First-principles data

Al2InLa3 (space group P-3m1) by DFT-r2SCAN → La-5d N(EF) per eV per La atom 0.36, La-4f N(EF) per eV per La atom 0.048, In-5s N(EF) per eV per In atom 0.033, In-5p N(EF) per eV per In atom 0.13, Al-3p N(EF) per eV per Al atom 0.15
C22H30N4O6 (space group P-1) by DFT-HSE06 → computed direct band gap 2.77 eV, computed band gap in the presence of spin-orbit coupling 2.70 eV
marcasite-type ruthenium diphosphide (space group Pnnm) by DFT-r2SCAN → n-type DOS effective mass 1.3 m0, conduction-band effective DOS at room temperature 3.7e+19 cm^-3, E_CB2 − E_CB1 0.26 eV, effective mass of holes 0.35 m0, hole density-of-states effective mass 1.0 m0, effective density of states in the valence band at room temperature 2.6e+19 cm^-3
AgGe2P4Si (space group Fmm2) by DFT-r2SCAN (remark: metallic, and in good metals electrons carry most of the heat) → PBEsol Wiedemann-Franz electronic thermal conductivity κel at room temperature 8.7 W/(m·K), B/G 1.91, longitudinal wave speed cL 5.54 km s⁻¹, transverse elastic wave velocity vt 3.08 km s⁻¹, vm 3.43 km s⁻¹, θD 374 K, minimum lattice thermal conductivity κ_min 0.87 W/(m·K)
Ga6HfY (space group P4/mmm) by DFT-r2SCAN (remark: metallic, and in good metals electrons carry most of the heat) → κe (Wiedemann–Franz, 300 K) 46 W/(m·K), B/G 2.28, longitudinal wave speed cL 4.18 km s⁻¹, transverse elastic wave velocity vt 2.20 km s⁻¹, vm 2.46 km s⁻¹, θD 280 K, minimum lattice thermal conductivity κ_min 0.70 W/(m·K)
Au2COSc6 (space group Fm-3m) by DFT-r2SCAN → DOS at EF 1.14 per eV per atom
C6H11ClNO2Rh (space group P-1) by r2SCAN+rVV10 → hole mass 7° off the a-axis 16 m0
CoMo4Nb5 (space group P4/mmm) by DFT-r2SCAN → magnetic moment at the Co site 1.66 μB
Ge3La2PdRh4 (space group P-4m2) by DFT-r2SCAN → L* 78, CIELAB red-green coordinate a* 1, b* value 6, chroma (C*ab) 7
LaPt10Sr (space group Pmmm) by DFT-r2SCAN → worst-axis ρ0λ 15.0 ×10⁻¹⁶ Ω m²
CaPdGa3 (space group Cmcm) by DFT-r2SCAN → plasma energy 4.16 eV, RMS Fermi velocity 7.06 ×10⁵ m/s, ρ·λ 21.3 ×10⁻¹⁶ Ω m², plasma frequency along the direction where it is lowest 3.86 eV, largest principal plasma frequency 4.47 eV, product of resistivity and electron mean free path along the most favourable axis 19.5 ×10⁻¹⁶ Ω m²
TiYZn4 (space group F-43m) by DFT-r2SCAN → ε2^inter(3 eV) 15, ε2^inter(5 eV) 8.3
AgCFeY2 (space group P4/mmm) by DFT-r2SCAN → NN Fe–C separation 1.87 angstrom, NN Y–C separation 2.50 angstrom, NN Y–Ag separation 3.13 angstrom
weberite-type Ba2O7U2 by r2SCAN+U → electron band mass 2.70 m0
Co4Ga5Ti (space group P4/mmm) by r2SCAN + spin-orbit coupling → magneto-crystalline anisotropy energy density K_MCA 0.22 MJ/m³, magnetic anisotropy energy (MAE) 0.042 meV per magnetic atom
NbTe8Ti4 (space group C2/m) by r2SCAN+rVV10 (remark: metallic, and in good metals electrons carry most of the heat) → B/G 1.67, longitudinal wave speed cL 3.81 km s⁻¹, transverse elastic wave velocity vt 2.20 km s⁻¹, vm 2.44 km s⁻¹, θD 245 K, minimum lattice thermal conductivity κ_min 0.52 W/(m·K)
CaP2Sn2Sr (space group P4mm) by DFT-HSE06 → computed band gap in the presence of spin-orbit coupling 0.00 eV
Br6MgSr2 (space group P21/c) by DFT-HSE06 → computed bandgap energy 5.61 eV
Sb2Sc3Te (space group Immm) by r2SCAN+rVV10 → ratio of absorption cross-section to particle volume for a small sphere suspended in water at wavelengths of 400 to 700 nm 12 μm²/μm³, ratio of absorption cross-section to particle volume for a small sphere suspended in water at wavelengths of 700 to 1350 nm 7.5 μm²/μm³
CsMgS3Y (space group Cmcm) by r2SCAN+rVV10 → cell volume per atom 27.9 Å³/atom
Sc2Pd9Ag (space group P4/mmm) by DFT-r2SCAN → plasma energy 3.91 eV, RMS Fermi velocity 3.30 ×10⁵ m/s, ρ·λ 12.7 ×10⁻¹⁶ Ω m², plasma frequency along the direction where it is lowest 3.40 eV, largest principal plasma frequency 4.14 eV, product of resistivity and electron mean free path along the most favourable axis 12.0 ×10⁻¹⁶ Ω m²
As2BaCoO8 (space group R-3) by r2SCAN+U shifted to the HSE06 gap → static index of refraction (electronic only) 2.11, high-frequency dielectric constant ε∞ 4.43, index of refraction n for 589 nm light 2.25, optical birefringence (λ → ∞) 0.030, Δn at 589 nm 0.036, constringence 7.7
Sb5Si3Zr4 (space group P-4m2) by DFT-r2SCAN → ratio of absorption cross-section to particle volume for a small sphere suspended in water at wavelengths of 400 to 700 nm 9.2 μm²/μm³, ratio of absorption cross-section to particle volume for a small sphere suspended in water at wavelengths of 700 to 1350 nm 4.6 μm²/μm³
Fe2Pt3Rh (space group Cmmm) by DFT-r2SCAN → NN Fe–Pt separation 2.69 angstrom, NN Fe–Rh separation 2.70 angstrom, first-neighbor distance r(Pt–Pt) 2.70 angstrom